Computed values

ZnInGaO<sub>4</sub> in R3m, P atom occupying an In lattice site, ordered cell, defect charge +2
functional: r²SCAN
distance between P and its 3 nearest O neighbours: 1.77 Å
force constant k of the P–O stretch (3 nearest O atoms): 1.0 eV/Å²
phosphorus–oxygen separation for the 4th to 6th closest neighbouring oxygen atoms: 1.79 Å
bond-stretching force constant k between P and its 4th through 6th closest O atoms: 0.0 eV/Å²

alpha-Al<sub>2</sub>O<sub>3</sub>, P atom occupying an Al lattice site, charge state +2
functional: PBEsol
distance between P and its 3 nearest O neighbours: 1.70 Å
force constant k of the P–O stretch (3 nearest O atoms): 7.8 eV/Å²
phosphorus–oxygen separation for the 4th to 6th closest neighbouring oxygen atoms: 1.81 Å
bond-stretching force constant k between P and its 4th through 6th closest O atoms: 1.1 eV/Å²

B1 MgO, P atom occupying a Mg lattice site, charge state +1
functional: PBEsol
distance between P and its 3 nearest O neighbours: 1.78 Å
force constant k of the P–O stretch (3 nearest O atoms): 4.9 eV/Å²
phosphorus–oxygen separation for the 4th to 6th closest neighbouring oxygen atoms: 2.42 Å
bond-stretching force constant k between P and its 4th through 6th closest O atoms: -0.6 eV/Å²

m-HfO<sub>2</sub>, P atom occupying a Hf lattice site, q = +1, P displaced from the lattice site after relaxation
functional: r²SCAN
d(P–O) for the 5th closest O atom among the neighbours of P and of its initial site: 2.90 Å
stretching constant k(P–O) for the 5th nearest O among atoms neighboring P or its starting site: -1.6 eV/Å²
d(P–O) for the 6th closest O atom among the neighbours of P and of its initial site: 2.97 Å
stretching constant k(P–O) for the 6th nearest O among atoms neighboring P or its starting site: -1.8 eV/Å²
d(P–O) for the 7th closest O atom among the neighbours of P and of its initial site: 2.97 Å
stretching constant k(P–O) for the 7th nearest O among atoms neighboring P or its starting site: -1.3 eV/Å²